With r2SCAN, we obtain for La2Co3CuGe4 (P-4m2) a bare plasma frequency ωpl of 2.52 eV, a root-mean-square Fermi velocity of 2.58 ×10⁵ m/s, a product of resistivity and mean free path of 21.8 ×10⁻¹⁶ Ω m², a ħω_p,min of 1.57 eV, a plasma frequency along the direction where it is highest of 2.88 eV and a ρλ product along the best axis of 17.5 ×10⁻¹⁶ Ω m².

With r2SCAN, we obtain for Ta3W (Cm) a bare plasma frequency ωpl of 7.02 eV, a root-mean-square Fermi velocity of 5.76 ×10⁵ m/s, a product of resistivity and mean free path of 6.08 ×10⁻¹⁶ Ω m², a ħω_p,min of 7.00 eV, a plasma frequency along the direction where it is highest of 7.04 eV and a ρλ product along the best axis of 6.02 ×10⁻¹⁶ Ω m².